DFT results

| crystal | symmetry | case | functional | remark | excess energy per unit surface area vs. the bulk and free H2 molecules [J/m2] |
|---|---|---|---|---|---|
| SiGe | R-3m | (11-20) face, H-terminated 9.9 Å slab | DFT-PBE | - | 0.240 |
| Ge-IV | - | (110) face, H-terminated 7.3 Å slab | MACE-MPA-0 (machine-learned potential) | - | 0.232 |
| 4H-SiC | P63mc | (10-10) surface, 10.7 Å film, hydrogen-capped | DFT (LDA) | doubtful: it includes the strain energy of another functional's geometry | -0.154 |